| Compound | Symmetry | Method | Result |
|---|---|---|---|
| MnFe2Te3 | P21/m | r2SCAN+rVV10 | states at Fermi level with spin-orbit coupling 0.44 per eV per atom |
| ordered Hf0.5Zr0.5Rh2Zn | P4/mmm | r²SCAN | states at Fermi level with spin-orbit coupling 0.16 per eV per atom; cohesive energy with spin-orbit coupling 5.32 eV/atom |
| WCr4Al | F-43m | r²SCAN | states at Fermi level with spin-orbit coupling 0.52 per eV per atom; cohesive energy with spin-orbit coupling 4.05 eV/atom |
| Sc2Sn3Bi | I41/amd | r²SCAN | states at Fermi level with spin-orbit coupling 0.37 per eV per atom |